DFT results

Within r²SCAN, schafarzikite-type ZnSb2O4 is found to have an electronic contribution to the dielectric constant of 4.50, a vibrational part of the static dielectric constant of 6.34, a refractive index n of 2.12, an optical anisotropy Δn of 0.070, a below-gap reflectance of 0.129 and an electronic polarizability of 14.0 Å³ per formula unit.

Within HSE, CaNbF6 in P-1 is found to have an electronic contribution to the dielectric constant of 1.92, a refractive index n of 1.39, an optical anisotropy Δn of 0.008, a below-gap reflectance of 0.026 and an electronic polarizability of 8.45 Å³ per formula unit.

Within HSE, Li3CuO3 in P4_2/mnm is found to have an electronic contribution to the dielectric constant of 3.86, a refractive index n of 1.96, an optical anisotropy Δn of 0.482, a below-gap reflectance of 0.106 and an electronic polarizability of 7.78 Å³ per formula unit.

LaBi2TaO7 in Imma was studied in r²SCAN (remark: has imaginary modes), where its electronic contribution to the dielectric constant equals 5.83, its refractive index n equals 2.42, its optical anisotropy Δn equals 0.060, its below-gap reflectance equals 0.172, its electronic polarizability equals 24.3 Å³ per formula unit and its ωLO,max equals 700 cm^-1.

Mg6ZnVO8 in P4/mmm was studied in r2SCAN+U and HSE06, where its electronic contribution to the dielectric constant equals 3.38, its vibrational part of the static dielectric constant equals 7.52, its refractive index n equals 1.84, its optical anisotropy Δn equals 0.026, its below-gap reflectance equals 0.087 and its electronic polarizability equals 16.0 Å³ per formula unit.

In the lab, CdF2 (Fm-3m) shows an electronic permittivity of 2.4 (fluorite, 80 K) and a refractive index of 1.53 (at 5500 nm). fluorite CdF2 in Fm-3m was studied in HSE, where its electronic contribution to the dielectric constant equals 2.51, its refractive index n equals 1.59, its optical anisotropy Δn equals 0.000, its below-gap reflectance equals 0.051 and its electronic polarizability equals 3.13 Å³ per formula unit.

Within HSE, MnInBr3 in Pnma is found to have an electronic contribution to the dielectric constant of 4.79, a refractive index n of 2.19, an optical anisotropy Δn of 0.040, a below-gap reflectance of 0.139 and an electronic polarizability of 18.8 Å³ per formula unit.

Experiment gives AgSbS2 (C2/c) a size of the birefringence of 0.45 (miargyrite, at 589 nm). Within r²SCAN, α-AgSbS2 in C2/c is found to have an electronic contribution to the dielectric constant of 8.28, a vibrational part of the static dielectric constant of 6.50, a refractive index n of 2.88, an optical anisotropy Δn of 0.329, a below-gap reflectance of 0.234 and an electronic polarizability of 16.4 Å³ per formula unit.

Within HSE, CsMgPO4·6H2O in P6_3mc is found to have an electronic contribution to the dielectric constant of 2.25, a refractive index n of 1.50, an optical anisotropy Δn of 0.011, a below-gap reflectance of 0.040 and an electronic polarizability of 16.9 Å³ per formula unit.

Experimentally, MgCl2 (R-3m) has a refractive index of 1.59 (298 K). CdI2-type MgCl2 was studied in r2SCAN and r2SCAN+rVV10, where its electronic contribution to the dielectric constant equals 2.76, its vibrational part of the static dielectric constant equals 2.44, its refractive index n equals 1.66, its optical anisotropy Δn equals 0.067, its below-gap reflectance equals 0.062 and its electronic polarizability equals 5.85 Å³ per formula unit.

Within HSE, C6H8MnO4S2 in P2_12_12 is found to have an electronic contribution to the dielectric constant of 2.92, a refractive index n of 1.71, an optical anisotropy Δn of 0.107, a below-gap reflectance of 0.068 and an electronic polarizability of 19.4 Å³ per formula unit.

Within HSE, BaFe2(P2O7)2 in P-1 is found to have an electronic contribution to the dielectric constant of 2.88, a refractive index n of 1.70, an optical anisotropy Δn of 0.041, a below-gap reflectance of 0.067 and an electronic polarizability of 26.1 Å³ per formula unit.

Within HSE, TaSeO5 in P1 is found to have an electronic contribution to the dielectric constant of 3.33, a refractive index n of 1.82, an optical anisotropy Δn of 0.071, a below-gap reflectance of 0.085 and an electronic polarizability of 11.3 Å³ per formula unit.

LiPdGaF6 in P-31c was studied in r2SCAN and HSE06, where its electronic contribution to the dielectric constant equals 2.46, its vibrational part of the static dielectric constant equals 3.59, its refractive index n equals 1.57, its optical anisotropy Δn equals 0.009, its below-gap reflectance equals 0.049 and its electronic polarizability equals 8.00 Å³ per formula unit.

Within HSE, CoTiV4O12 in C2 is found to have an electronic contribution to the dielectric constant of 4.48, a refractive index n of 2.12, an optical anisotropy Δn of 0.133, a below-gap reflectance of 0.129 and an electronic polarizability of 31.2 Å³ per formula unit.

Within r2SCAN+U and PBEsol+U, Ca2CoHfO6 in P21/c is found to have an electronic contribution to the dielectric constant of 7.67, a vibrational part of the static dielectric constant of 16.4, a refractive index n of 2.77, an optical anisotropy Δn of 0.078, a below-gap reflectance of 0.220 and an electronic polarizability of 18.6 Å³ per formula unit.

CdBr2 in R-3m was studied in r2SCAN and r2SCAN+rVV10, where its electronic contribution to the dielectric constant equals 3.85, its vibrational part of the static dielectric constant equals 3.62, its refractive index n equals 1.96, its optical anisotropy Δn equals 0.156, its below-gap reflectance equals 0.106 and its electronic polarizability equals 10.0 Å³ per formula unit.

BaAg2GeSeS3 in Cm was studied in HSE, where its electronic contribution to the dielectric constant equals 5.92, its refractive index n equals 2.43, its optical anisotropy Δn equals 0.221, its below-gap reflectance equals 0.174 and its electronic polarizability equals 28.4 Å³ per formula unit.

La2Cu2O2TeSe in P4mm was studied in r²SCAN, where its electronic contribution to the dielectric constant equals 7.58, its vibrational part of the static dielectric constant equals 12.0, its refractive index n equals 2.75, its optical anisotropy Δn equals 0.209, its below-gap reflectance equals 0.218 and its electronic polarizability equals 25.3 Å³ per formula unit.

Within r²SCAN, Nd2MgSnO6 in P2_1/c is found to have an electronic contribution to the dielectric constant of 4.11, a vibrational part of the static dielectric constant of 12.9, a refractive index n of 2.03, an optical anisotropy Δn of 0.050, a below-gap reflectance of 0.115 and an electronic polarizability of 15.4 Å³ per formula unit.

Within r2SCAN+U+rVV10 and HSE06, CdI2-type VI2 in P-3m1 is found to have an electronic contribution to the dielectric constant of 4.51, a vibrational part of the static dielectric constant of 0.81, a refractive index n of 2.12, an optical anisotropy Δn of 0.216, a below-gap reflectance of 0.129 and an electronic polarizability of 12.6 Å³ per formula unit.

SrCa2ZnF8 in P2/m was studied in HSE, where its electronic contribution to the dielectric constant equals 2.19, its refractive index n equals 1.48, its optical anisotropy Δn equals 0.013, its below-gap reflectance equals 0.038 and its electronic polarizability equals 10.9 Å³ per formula unit.

ZnMoO4 in C2/c was studied in HSE, where its electronic contribution to the dielectric constant equals 4.29, its refractive index n equals 2.07, its optical anisotropy Δn equals 0.321, its below-gap reflectance equals 0.122 and its electronic polarizability equals 8.75 Å³ per formula unit.

MgZnTe2 in Cm was studied in HSE, where its electronic contribution to the dielectric constant equals 6.01, its refractive index n equals 2.45, its optical anisotropy Δn equals 0.046, its below-gap reflectance equals 0.177 and its electronic polarizability equals 18.3 Å³ per formula unit.